First-principles data

## 4H-SiC [P6₃mc], sulfur-boron pair (S_C–B_C), lowest-energy structure taken separately for each charge
DD-r2SCAN results
remark: not checked against measurements
relaxation volume in charge state 0: 15.0 Å3
rate of change of formation energy with (001) in-plane biaxial tensile strain at charge 0: -414 meV/%
strain derivative of the defect formation energy for uniaxial stress along [100] (tensile strain positive), charge state 0, minimum over defect orientations: -169 meV/%
strain derivative of the defect formation energy for uniaxial stress along [100] (tensile strain positive), charge state 0, maximum over defect orientations: -157 meV/%

## m-ZrO₂, niobium-germanium pair (Nb_Zr–Ge_Zr), lowest-energy structure taken separately for each charge
DD-r2SCAN results
remark: not checked against measurements
relaxation volume ΔV_rel of the -1 charge state, Fermi energy at the valence band edge: 6.1 Å3
relaxation volume in charge state -1 with the Fermi level at the conduction band minimum: 5.8 Å3
slope of defect formation energy vs. (001) biaxial tensile strain, charge state -1, Fermi level at VBM: -29 meV/%
slope of defect formation energy vs. tensile strain, uniaxial stress along [100], charge -1, Fermi level at the valence band edge: -68 meV/%

## zircon-type HfSiO₄, titanium-lanthanum pair (Ti_Hf–La_Hf), lowest-energy structure taken separately for each charge
DD-r2SCAN results
remark: not checked against measurements
relaxation volume in charge state 0: 11.6 Å3

## quartz (SiO₂) [P3₂21], phosphorus-magnesium pair (P_Si–Mg_Si), lowest-energy structure taken separately for each charge
DD-r2SCAN results
remark: not checked against measurements
relaxation volume ΔV_rel of the -1 charge state, Fermi energy at the valence band edge: 9.4 Å3
relaxation volume in charge state -1 with the Fermi level at the conduction band minimum: -11.3 Å3
slope of defect formation energy vs. (001) biaxial tensile strain, charge state -1, Fermi level at VBM: -53 meV/%
minimum ∂E_form/∂ε over orientations, uniaxial tension along [100] with lateral relaxation, charge state -1, Fermi level at Ev: -55 meV/%
upper limit over orientations of the formation energy vs. tensile strain slope, uniaxial stress along [100], charge -1, Fermi energy at the valence band edge: 26 meV/%

## wurtzite GaN [P6₃mc], beryllium-zinc pair (Beᵢ–Zn_Ga), lowest-energy structure taken separately for each charge
r²SCAN results
remark: not checked against measurements
relaxation volume ΔV_rel of the +1 charge state, Fermi energy at the valence band edge: 6.8 Å3
relaxation volume in charge state +1 with the Fermi level at the conduction band minimum: 12.5 Å3
slope of defect formation energy vs. (001) biaxial tensile strain, charge state +1, Fermi level at VBM: -91 meV/%
minimum ∂E_form/∂ε over orientations, uniaxial tension along [100] with lateral relaxation, charge state +1, Fermi level at Ev: -33 meV/%
upper limit over orientations of the formation energy vs. tensile strain slope, uniaxial stress along [100], charge +1, Fermi energy at the valence band edge: -25 meV/%

## bixbyite Y₂O₃, vacancy-zinc pair (V_Y–Zn_Y), lowest-energy state along the hop path
HSE results
remark: the pair may not be bound; a rival form or path lies close; not checked against measurements
relaxation volume ΔV_rel of the -4 charge state, Fermi energy at the valence band edge: 14.1 Å3
relaxation volume in charge state -4 with the Fermi level at the conduction band minimum: -4.4 Å3

## MgO [Fm3̄m], lithium-gallium pair (Li_Mg–Ga_Mg), lowest-energy structure taken separately for each charge
HSEsol results
remark: not checked against measurements
relaxation volume in charge state 0: -2.2 Å3
biaxial strain coefficient of the defect formation energy ((001) plane, tensile positive), lowest value over all orientations, charge state 0: 30 meV/%
(dE_f/dε_∥)_max over orientations, (001) biaxial strain, tension positive, q = 0: 38 meV/%
strain derivative of the defect formation energy for uniaxial stress along [110] (tensile strain positive), charge state 0, minimum over defect orientations: 14 meV/%
strain derivative of the defect formation energy for uniaxial stress along [110] (tensile strain positive), charge state 0, maximum over defect orientations: 21 meV/%

## m-HfO₂, tantalum-scandium pair (Ta_Hf–Sc_Hf), lowest-energy structure taken separately for each charge
HSEsol results
remark: not checked against measurements
relaxation volume ΔV_rel of the -1 charge state, Fermi energy at the valence band edge: 0.4 Å3
relaxation volume in charge state -1 with the Fermi level at the conduction band minimum: -1.4 Å3

## α-Ge, gallium-vacancy complex (V_Ge–Ga_Ge), lowest-energy structure taken separately for each charge
HSE results
remark: the spin is unsure
relaxation volume ΔV_rel of the -1 charge state, Fermi energy at the valence band edge: -11.6 Å3
relaxation volume in charge state -1 with the Fermi level at the conduction band minimum: -19.8 Å3
slope of defect formation energy vs. (001) biaxial tensile strain, charge state -1, Fermi level at VBM: 68 meV/%
minimum ∂E_form/∂ε over orientations, uniaxial tension along [110] with lateral relaxation, charge state -1, Fermi level at Ev: 22 meV/%
upper limit over orientations of the formation energy vs. tensile strain slope, uniaxial stress along [110], charge -1, Fermi energy at the valence band edge: 45 meV/%

## 2H-AlN, silicon-sulfur pair (Si_Al–S_N), lowest-energy structure taken separately for each charge
r²SCAN results
remark: not checked against measurements
relaxation volume in charge state 0: 13.5 Å3
rate of change of formation energy with (001) in-plane biaxial tensile strain at charge 0: -211 meV/%
strain derivative of the defect formation energy for uniaxial stress along [100] (tensile strain positive), charge state 0, minimum over defect orientations: -95 meV/%
strain derivative of the defect formation energy for uniaxial stress along [100] (tensile strain positive), charge state 0, maximum over defect orientations: -36 meV/%

## zircon-type ZrSiO₄, tantalum interstitial (Taᵢ), lowest-energy state along the hop path
GGA-PBEsol results
remark: not checked against measurements
relaxation volume ΔV_rel of the +2 charge state, Fermi energy at the valence band edge: 14.6 Å3
relaxation volume in charge state +2 with the Fermi level at the conduction band minimum: 22.9 Å3

## corundum (Al₂O₃), gallium-carbon pair (Ga_Al–C_Al), lowest-energy structure taken separately for each charge
r²SCAN results
remark: not checked against measurements
relaxation volume ΔV_rel of the +3 charge state, Fermi energy at the valence band edge: 8.4 Å3
relaxation volume in charge state +3 with the Fermi level at the conduction band minimum: 32.3 Å3

## cubic Sc2O3 [Ia-3], N on O's site next to N on O's site, in its lowest form at each charge
DD-r2SCAN results
remark: not checked against measurements
relaxation volume ΔV_rel of the +2 charge state, Fermi energy at the valence band edge: 6.4 Å3
relaxation volume in charge state +2 with the Fermi level at the conduction band minimum: 9.0 Å3

## sinoite (Si₂N₂O), boron-boron pair (B_Si–B_Si), lowest-energy structure taken separately for each charge
DD-r2SCAN results
remark: the pair may not be bound; not checked against measurements
relaxation volume ΔV_rel of the -2 charge state, Fermi energy at the valence band edge: -12.8 Å3
relaxation volume in charge state -2 with the Fermi level at the conduction band minimum: -33.1 Å3
slope of defect formation energy vs. (001) biaxial tensile strain, charge state -2, Fermi level at VBM: 190 meV/%
slope of defect formation energy vs. tensile strain, uniaxial stress along [100], charge -2, Fermi level at the valence band edge: 39 meV/%

## NiSi [Pnma], carbon interstitial (Cᵢ), C at its preferred site, with 3 Si and 3 Ni in its coordination shell
r²SCAN results
remark: rough, from a coarse k-mesh
relaxation volume: 8.7 Å3

## CuAu-I ordered In₀.₅Ga₀.₅As, zinc-sulfur pair (Zn_Ga–S_As), ordered phase of the alloy, minimum-energy defect configuration at each q
r²SCAN results
remark: not checked against measurements
relaxation volume in charge state 0: -5.0 Å3
rate of change of formation energy with (001) in-plane biaxial tensile strain at charge 0: 12 meV/%
minimum strain derivative of the defect formation energy over orientations, uniaxial tension along [100] of the tetragonal cell, charge state 0: 1 meV/%
formation energy change per unit tensile strain under uniaxial stress along [100] (tetragonal axes), highest value over orientations, q = 0: 10 meV/%